r2SCAN ΔSCF on r2SCAN+rVV10 geometries run on bare Rh(111), I atom (bonded to 3 Rh of the surface) of reacted TiI4 (split into I3Ti (on Rh) and I (on Rh)), coverage 1.01 per nm² (remark: not checked against measurements; other products may be lower) finished: core-level I 3d5/2 binding-energy shift (relative to I bonded to Ti in gaseous titanium tetraiodide, after adding the adsorbate-free surface's work function) = -1.32 eV, initial-state part of the I 3d5/2 shift (relative to I bonded to Ti in gaseous titanium tetraiodide, after adding the adsorbate-free surface's work function) = 1.26 eV, final-state (screening) part of the I 3d5/2 shift (relative to I bonded to Ti in gaseous titanium tetraiodide, after adding the adsorbate-free surface's work function) = -2.58 eV
r2SCAN ΔSCF on r2SCAN+rVV10 geometries run on OH/H-terminated Si0.5Ge0.5(100) (OH on Si and H on Ge of each dimer, alternating sides along the row), I atom (in H2ISi; bonded to Si; accepting an H bond from O) of reacted SiH2I2 (split into H2ISi (on Ge) and I (on Si)), areal coverage of 0.82 per square nanometer (remark: not checked against measurements; one random arrangement of the alloy; other products may be lower) finished: I 3d5/2 core-level shift (CLS) from the line of I bound to Si in gas-phase SiH2I2 = -1.91 eV, initial-state term of ΔEB(I 3d5/2) relative to I attached to Si in SiH2I2 gas = -0.30 eV, final-state relaxation contribution to the I 3d5/2 chemical shift from iodine bonded to silicon in the free SiH2I2 molecule = -1.61 eV
PBEsol ΔSCF on r2SCAN+rVV10 geometries run on Cu(100) (clean surface), I atom (bonded to 4 Cu of the surface; one of 2 alike) of reacted SiH2I2 (split into SiH2 (on Cu) and 2 × I (on Cu)), areal coverage of 0.99 per square nanometer (remark: not checked against measurements; other products may be lower) finished: I 3d5/2 BE shift (after adding the work function of the surface without adsorbates, reference: I attached to Si in SiH2I2 vapor) = -2.32 eV